Computed values

When the CF3O⁻ + CHF2⁺ ion-pair channel of gas-phase CF3OCHF2 under electron impact (parent molecule: difluoromethyl trifluoromethyl ether) is calculated with B2GP-PLYP-D3(BJ)//ωB97X-D3(BJ) (remark: not checked against measurements), the thermochemical threshold energy at 0 K is 8.62 eV.
We ran LAK on r2SCAN geometries on an In atom (neighbours O at 2.06, 2.19, 2.20 and 2.20 Å; nearest metal Zn at 3.00 Å; 2.22 Å from the defect) with the most spin in its sphere at an O vacancy (charge +1; the missing O was bonded to 1 In and 3 Zn; nearest metals Zn at 1.9 Å, Zn at 2.0 Å, In at 2.2 Å, Zn at 2.4 Å and Ga at 3.4 Å) in amorphous InGaZnO4 (remark: not checked against measurements; a learned potential made the glass; it may ionize in a larger cell; the isotropic part lacks core polarization; this form is never the stable one in HSE06) and found that its isotropic ¹¹⁵In hyperfine coupling is 4790 MHz, its principal ¹¹⁵In hyperfine value (smallest in size) is 4732 MHz, its principal ¹¹⁵In hyperfine value (middle in size) is 4737 MHz and its principal ¹¹⁵In hyperfine value (largest in size) is 4903 MHz.